compound & system & functional & remark & result \\
\hline
cleavage by OH⁻ with N(CH$_{3}$)$_{4}$⁺ of the Si–N bond of Si(OSiH$_{3}$)$_{3}$–NHSiH$_{3}$, a silicon oxynitride cluster, in aqueous medium & 3 extra explicit H2O, [preassociated etchant] = 1 M, associative mechanism & r2SCAN-D4/SMD//B3LYP-D4 & this method missed its lab check; ωB97M-V's Si-N barriers are far below those from measured etch rates & Gibbs free energy barrier at 25 °C (largest rise from the reactants or any preceding minimum) 40.3 kJ/mol; log₁₀(k$_{TST}$/s⁻¹) per bond (25 °C, [preassociated etchant] = 1 M) 5.7 \\
aqueous reaction SiF$_{2}$NH(SiH$_{2}$NH) (ring cluster model of silicon nitride) + HF with Si–N cleavage at SiF$_{2}$-NH & 3 additional explicit H₂O, etchant at 1 mol L⁻¹, associative reaction path & ωB97M-V/SMD//B3LYP-D4 & this method missed its lab check; ωB97M-V's Si-N barriers are far below those from measured etch rates & Gibbs free energy barrier at 25 °C (largest rise from the reactants or any preceding minimum) 32.4 kJ/mol; log10 of the per-bond transition state theory rate in s⁻¹ at 25 °C in 1 M etchant 7.1; log_10 of the per-bond second-order Eyring rate constant (M⁻¹ s⁻¹) at 25 °C in the dilute limit 7.1 \\
wet-chemical scission of the zirconium silicate model compound ZrF$_{3}$–OSi(OH)$_{3}$ at its Zr–O linkage by HF combined with H$_{3}$O⁺ in aqueous medium & microsolvated by 3 additional H2O, c(preassociated etchant) = 1 mol/L, entering ligand first adds to the metal center & ωB97M-V/C-PCM//B3LYP-D4 & this method missed its lab check; the metal has fewer neighbors than in many solids, so may react far more easily than its film; the metal may hold too few waters; ωB97M-V's barriers on metals are below measured ones; forms with a further bridge, which can be much lower, were left out & Gibbs free energy barrier at 25 °C (largest rise from the reactants or any preceding minimum) 27.4 kJ/mol; log₁₀(k$_{TST}$/s⁻¹) per bond (25 °C, [preassociated etchant] = 1 M) 8.0 \\
Ti–O bond cleavage in Ti(OH)$_{2}$F-OTi(OH)$_{3}$ (a cluster model of TiO$_{2}$) by HF in aqueous solution & extra explicit waters: 3, etchant: 1 M, path: new group binds to the metal first & ωB97M-V/C-PCM//B3LYP-D4 & this method missed its lab check; the metal has fewer neighbors than in many solids, so may react far more easily than its film; the metal may hold too few waters; ωB97M-V's barriers on metals are below measured ones; forms with a further bridge, which can be much lower, were left out & Gibbs free energy barrier at 25 °C (largest rise from the reactants or any preceding minimum) 63.0 kJ/mol; log10 of the per-bond transition state theory rate in s⁻¹ at 25 °C in 1 M etchant 1.7 \\
Si-H oxidation in SiH$_{2}$(SiH$_{3}$)-H by H$_{2}$O$_{2}$ with NH$_{3}$ in water (Si cluster model) & 3 more explicit waters, c(etchant) = 1 mol/L, etchant preassembled, oxidation in multiple steps & r2SCAN-D4/SMD//B3LYP-D4 & this method missed its lab check & Gibbs free energy barrier at 25 °C (largest rise from the reactants or any preceding minimum) 66.8 kJ/mol; log₁₀(k$_{TST}$/s⁻¹) per bond (25 °C, [preassociated etchant] = 1 M) 1.1 \\
the aqueous cleavage of the Si-O bond of Si(CH3)(OH)2-OH (a cluster model of a low-k organosilicate) by OH⁻ & 3 further explicit waters, etchant at 1 mol/L, associative path & LC-ωPBE-D3(BJ)/SMD//B3LYP-D4 & this method missed its lab check & Gibbs free energy barrier at 25 °C (largest rise from the reactants or any preceding minimum) 57.7 kJ/mol; log10 of the per-bond transition state theory rate in s⁻¹ at 25 °C in 1 M etchant 2.7 \\
the aqueous cleavage of the Si-N bond of Si(NH2)2(OH)-NHSiH3 (a cluster model of silicon nitride) by water & no further explicit waters, etchant at 1 mol/L, associative path & ωB97M-V/C-PCM//B3LYP-D4 & this method missed its lab check; probably overstates the barrier, as another protonated group would leave first; ωB97M-V's Si-N barriers are far below those from measured etch rates & Gibbs free energy barrier at 25 °C (largest rise from the reactants or any preceding minimum) 107.3 kJ/mol; log10 of the pseudo-first-order Eyring rate constant per bond in s⁻¹ at 25 °C in pure water -6.0 \\
water-induced Si–C bond rupture facilitated by aqueous NH$_{3}$ in the organosilicate low-k model compound Si(OSiH$_{3}$)(OH)$_{2}$-CH$_{3}$ & 3 additional explicit H₂O, etchant at 1 mol L⁻¹, associative reaction path & ωB97M-V/C-PCM//B3LYP-D4 & this method missed its lab check & Gibbs free energy barrier at 25 °C (largest rise from the reactants or any preceding minimum) 156.5 kJ/mol; log10 of the per-bond transition state theory rate in s⁻¹ at 25 °C in 1 M etchant -14.6 \\
the aqueous cleavage of the Si-H bond of SiH(SiH3)2-H (a cluster model of silicon) by F⁻ & 6 further explicit waters, etchant at 1 mol/L, an alternative to the lowest path found, direct path with no adduct & r2SCAN-D4/SMD//B3LYP-D4 & this method missed its lab check & Gibbs free energy barrier at 25 °C (largest rise from the reactants or any preceding minimum) 110.9 kJ/mol \\
aqueous oxidation of the Ge-Si bond of Ge(OH)-Si at a corner of a ten-atom cage cut from silicon and capped with H, as on a (111) face, with Si elsewhere (a cluster model of SiGe) by H2O2 & 3 additional explicit water molecules, 1 M etchant, stepwise oxidation, alternative to the lowest pathway found & ωB97M-V/SMD//B3LYP-D4 & this method missed its lab check; ωB97M-V's barriers for Ge and SiGe are far above those from measured etch rates & Gibbs free energy barrier at 25 °C (largest rise from the reactants or any preceding minimum) 92.1 kJ/mol \\
the aqueous cleavage of the Sn-N bond of SnF3-NHSn(OH)3 (a cluster model of the oxidised surface of a nitride of Sn) by F⁻ & 3 further explicit waters, etchant at 1 mol/L, a path on which the metal first binds the new group & ωB97M-V/C-PCM//B3LYP-D4 & this method missed its lab check; a lower path may exist; the metal has fewer neighbors than in many solids, so may react far more easily than its film; the metal may hold too few waters; ωB97M-V's barriers on metals are below measured ones; forms with a further bridge, which can be much lower, were left out & Gibbs free energy barrier at 25 °C (largest rise from the reactants or any preceding minimum) 105.6 kJ/mol; log10 of the per-bond transition state theory rate in s⁻¹ at 25 °C in 1 M etchant -5.7 \\
the aqueous cleavage of the In-P bond of In(OH)2(H2O)-PH2 (a cluster model of InP) by water & no further explicit waters, etchant at 1 mol/L, hydrolysis & ωB97M-V/SMD//B3LYP-D4 & this method missed its lab check; the metal has fewer neighbors than in many solids, so may react far more easily than its film; the metal may hold too few waters; ωB97M-V's barriers on metals are below measured ones & Gibbs free energy barrier at 25 °C (largest rise from the reactants or any preceding minimum) 109.8 kJ/mol; log10 of the pseudo-first-order Eyring rate constant per bond in s⁻¹ at 25 °C in pure water -6.4 \\
F⁻ attack on a SiH$_{2}$(GeH$_{3}$)-GeH$_{3}$ cluster representing SiGe with Si–Ge bond rupture in aqueous medium & 6 additional explicit H₂O, etchant at 1 mol L⁻¹, associative reaction path & LC-ωPBE-D3(BJ)/SMD//B3LYP-D4 & this method missed its lab check; ωB97M-V's barriers for Ge and SiGe are far above those from measured etch rates & Gibbs free energy barrier at 25 °C (largest rise from the reactants or any preceding minimum) 93.4 kJ/mol; log10 of the per-bond transition state theory rate in s⁻¹ at 25 °C in 1 M etchant -3.6 \\
cleavage of the Si-Si linkage in the Si cluster model SiF$_{3}$-SiF$_{3}$ by H2O in aqueous solution & microsolvated by 3 additional waters, in pure water, associative channel & LC-ωPBE-D3(BJ)/SMD//B3LYP-D4 & this method missed its lab check & Gibbs free energy barrier at 25 °C (largest rise from the reactants or any preceding minimum) 71.1 kJ/mol; log10 of the pseudo-first-order Eyring rate constant per bond in s⁻¹ at 25 °C in pure water 0.3 \\
OH⁻-mediated scission of the Si–Sb bond in Si(OH)$_{3}$–SbH$_{2}$ in water (Si:Sb cluster model) & 3 additional explicit H₂O, etchant at 1 mol L⁻¹, associative reaction path & ωB97M-V/C-PCM//B3LYP-D4 & this method missed its lab check & Gibbs free energy barrier at 25 °C (largest rise from the reactants or any preceding minimum) 53.5 kJ/mol; log10 of the per-bond transition state theory rate in s⁻¹ at 25 °C in 1 M etchant 3.4 \\
breaking of the Si-N bond by H$_{2}$F$_{3}$⁻(aq) in SiN_x modeled as the cluster Si(OH)F$_{2}$-NHSiH$_{3}$ & 3 additional explicit H₂O, etchant at 1 mol L⁻¹, associative reaction path & ωB97M-V/SMD//B3LYP-D4 & this method missed its lab check; ωB97M-V's Si-N barriers are far below those from measured etch rates & Gibbs free energy barrier at 25 °C (largest rise from the reactants or any preceding minimum) 23.9 kJ/mol; log10 of the per-bond transition state theory rate in s⁻¹ at 25 °C in 1 M etchant 8.6; log_10 of the per-bond second-order Eyring rate constant (M⁻¹ s⁻¹) at 25 °C in the dilute limit 8.6 \\
SiF$_{3}$–NHSi(CH$_{3}$)$_{3}$ + H$_{3}$O⁺(aq) (Si–N acid hydrolysis, SiCN cluster model) & 3 additional explicit H₂O, etchant at 1 mol L⁻¹, associative reaction path & r2SCAN-D4/SMD//B3LYP-D4 & this method missed its lab check; probably too high, as the hydronium must stay beside the bond; ωB97M-V's Si-N barriers are far below those from measured etch rates & Gibbs energy of activation at 25 °C taken as the largest increase from the reactants or any preceding minimum on or off the reaction path 51.0 kJ/mol; log10 of the per-bond transition state theory rate in s⁻¹ at 25 °C in 1 M etchant 3.9 \\
oxidative reaction of H$_{2}$O$_{2}$ with the Si–H bond of the silicon model cluster Si(SiH$_{3}$)$_{3}$–H in aqueous medium & 4 additional explicit water molecules, 1 M etchant, single-step oxidation, alternative to the lowest pathway found & r2SCAN-D4/SMD//B3LYP-D4 & this method missed its lab check & Gibbs free energy barrier at 25 °C (largest rise from the reactants or any preceding minimum) 101.5 kJ/mol \\
oxidative attack of H$_{2}$O$_{2}$ on the Si–Si bond of SiH(SiH$_{3}$)$_{2}$–SiH$_{3}$ (a cluster representing silicon) in water & 4 extra explicit H2O, [etchant] = 1 M, multistep oxidation pathway & ωB97M-V/SMD//B3LYP-D4 & this method missed its lab check & Gibbs free energy barrier at 25 °C (largest rise from the reactants or any preceding minimum) 134.9 kJ/mol; log10 of the per-bond transition state theory rate in s⁻¹ at 25 °C in 1 M etchant -10.8; log_10 of the per-bond second-order Eyring rate constant (M⁻¹ s⁻¹) at 25 °C in the dilute limit -10.8 \\
GeH$_{2}$(OH)–SiH$_{3}$ + H$_{3}$O⁺(aq) (Ge–Si acid hydrolysis, SiGe cluster model) & explicit solvation by 3 extra waters, 1 molar etchant, direct channel, not via an adduct & LC-ωPBE-D3(BJ)/SMD//B3LYP-D4 & this method missed its lab check; probably too high, as the hydronium must stay beside the bond; ωB97M-V's barriers for Ge and SiGe are far above those from measured etch rates & Gibbs free energy barrier at 25 °C (largest rise from the reactants or any preceding minimum) 209.5 kJ/mol; log10 of the per-bond transition state theory rate in s⁻¹ at 25 °C in 1 M etchant -23.9 \\
H$_{2}$PO$_{4}$⁻ attack on the Si-O bond of Si(OH)$_{2}$-O in the Si(OH)$_{2}$O(SiH$_{2}$O)$_{3}$ ring, a cluster model of SiO$_{2}$, in water & 3 extra explicit H2O, [etchant] = 1 M, associative alternative to the lowest pathway found & ωB97M-V/C-PCM//B3LYP-D4 & this method missed its lab check & Gibbs free energy barrier at 25 °C (largest rise from the reactants or any preceding minimum) 71.3 kJ/mol \\
oxidation of the Si-Si bond in the SiGe cluster model SiF$_{3}$-Si(SiH$_{3}$)$_{2}$GeH$_{3}$ by aqueous H$_{2}$O$_{2}$ & 3 extra explicit H2O, [etchant] = 1 M, multistep oxidation pathway & LC-ωPBE-D3(BJ)/SMD//B3LYP-D4 & this method missed its lab check & Gibbs free energy barrier at 25 °C (largest rise from the reactants or any preceding minimum) 75.8 kJ/mol; log10 of the per-bond transition state theory rate in s⁻¹ at 25 °C in 1 M etchant -0.5 \\
the aqueous cleavage of the Al-N bond of AlCl2(H2O)-NHAl(OH)2(H2O) (a cluster model of AlN) by HF2⁻ & 3 further explicit waters, etchant at 1 mol/L, a path on which the metal first binds the new group & PBE0-D3(BJ)/SMD//B3LYP-D4 & this method missed its lab check; the metal has fewer neighbors than in many solids, so may react far more easily than its film; the metal may hold too few waters; ωB97M-V's barriers on metals are below measured ones; forms with a further bridge, which can be much lower, were left out & Gibbs free energy barrier at 25 °C (largest rise from the reactants or any preceding minimum) 63.9 kJ/mol; log10 of the per-bond transition state theory rate in s⁻¹ at 25 °C in 1 M etchant 1.6 \\
the aqueous cleavage of the Ga-P bond of Ga(OH)2(H2O)-PH2 (a cluster model of GaP) by H3PO4 & 4 further explicit waters, etchant at 1 mol/L, a path on which the metal first binds the new group & ωB97M-V/SMD//B3LYP-D4 & this method missed its lab check; the metal has fewer neighbors than in many solids, so may react far more easily than its film; the metal may hold too few waters; ωB97M-V's barriers on metals are below measured ones & Gibbs free energy barrier at 25 °C (largest rise from the reactants or any preceding minimum) 66.0 kJ/mol; log10 of the per-bond transition state theory rate in s⁻¹ at 25 °C in 1 M etchant 1.2 \\
the aqueous cleavage of the Si-Si bond of Si(NH2)3-SiH3 (a cluster model of silicon-rich nitride) by water & 3 further explicit waters, in pure water, associative path & ωB97M-V/C-PCM//B3LYP-D4 & this method missed its lab check & Gibbs free energy barrier at 25 °C (largest rise from the reactants or any preceding minimum) 79.7 kJ/mol; log10 of the pseudo-first-order Eyring rate constant per bond in s⁻¹ at 25 °C in pure water -1.2 \\
Si–N bond-breaking reaction between H$_{3}$PO$_{4}$ and Si(NH$_{2}$)$_{2}$(OH)-NHSiH$_{3}$ (silicon nitride in the cluster approximation) under aqueous conditions & 6 extra explicit H2O, [etchant] = 1 M, associative alternative to the lowest pathway found & PBE0-D3(BJ)/SMD//B3LYP-D4 & this method missed its lab check; rough, as a constrained structure stands in for a saddle; ωB97M-V's Si-N barriers are far below those from measured etch rates & Gibbs free energy barrier at 25 °C (largest rise from the reactants or any preceding minimum) 53.1 kJ/mol \\
aqueous cleavage of the Si-N bond of Si(SiH3)(NH2)2-NHSiH3 (a cluster model of silicon-rich nitride) by HF with H3O⁺ & microsolvated with 3 more H2O, 1 mol/L etchant, pre-formed etchant complex, another alternative beyond the first, associative & LC-ωPBE-D3(BJ)/SMD//B3LYP-D4 & this method missed its lab check; rough, as a constrained structure stands in for a saddle; ωB97M-V's Si-N barriers are far below those from measured etch rates & Gibbs free energy barrier at 25 °C (largest rise from the reactants or any preceding minimum) 43.4 kJ/mol \\
SiF$_{3}$–OSi(OH)$_{3}$ + H$_{3}$O⁺(aq) (Si–O acid hydrolysis, SiO$_{2}$ cluster model) & no added explicit water, 1 mol L⁻¹ etchant, associative reaction path & PBE0-D3(BJ)/SMD//B3LYP-D4 & this method missed its lab check; with so few waters the barrier may be far off & Gibbs free energy barrier at 25 °C (largest rise from the reactants or any preceding minimum) 111.0 kJ/mol; log10 of the per-bond transition state theory rate in s⁻¹ at 25 °C in 1 M etchant -6.7 \\
the aqueous cleavage of the Si-O bond of Si(OSiH3)3-OSiH3 (a cluster model of SiO2) by water (helped by NH3) & 3 further explicit waters, etchant at 1 mol/L, associative path & ωB97M-V/C-PCM//B3LYP-D4 & this method missed its lab check & Gibbs free energy barrier at 25 °C (largest rise from the reactants or any preceding minimum) 76.3 kJ/mol; log10 of the per-bond transition state theory rate in s⁻¹ at 25 °C in 1 M etchant -0.6 \\
wet step in which aqueous H$_{2}$PO$_{4}$⁻ breaks the Sn-O bond of Sn(CH$_{3}$)(OH)$_{2}$-OSn(OH)$_{2}$CH$_{3}$ (tin-oxo resist cluster model) & extra explicit waters: 3, etchant: 1 M, path: new group binds to the metal first & r2SCAN-D4/SMD//B3LYP-D4 & this method missed its lab check; rough, as its top isn't a saddle; the metal has fewer neighbors than in many solids, so may react far more easily than its film; the metal may hold too few waters; ωB97M-V's barriers on metals are below measured ones; forms with a further bridge, which can be much lower, were left out & Gibbs free energy barrier at 25 °C (largest rise from the reactants or any preceding minimum) 25.5 kJ/mol; log10 of the per-bond transition state theory rate in s⁻¹ at 25 °C in 1 M etchant 8.3 \\
the aqueous cleavage of the Al-P bond of Al(OH)2(H2O)-PH2 (a cluster model of AlP) by acid hydrolysis with H3O⁺ & 3 further explicit waters, etchant at 1 mol/L, hydrolysis & PBE0-D3(BJ)/SMD//B3LYP-D4 & this method missed its lab check; the metal has fewer neighbors than in many solids, so may react far more easily than its film; the metal may hold too few waters; ωB97M-V's barriers on metals are below measured ones & Gibbs free energy barrier at 25 °C (largest rise from the reactants or any preceding minimum) 31.3 kJ/mol; log10 of the per-bond transition state theory rate in s⁻¹ at 25 °C in 1 M etchant 7.3 \\
aqueous oxidation of the Si-H bond of Si(OH)3-H by peracetic acid with HF & 3 more explicit waters, c(etchant) = 1 mol/L, etchant preassembled, oxidation in multiple steps & LC-ωPBE-D3(BJ)/SMD//B3LYP-D4 & this method missed its lab check & Gibbs free energy barrier at 25 °C (largest rise from the reactants or any preceding minimum) 119.0 kJ/mol; log₁₀(k$_{TST}$/s⁻¹) per bond (25 °C, [preassociated etchant] = 1 M) -8.1 \\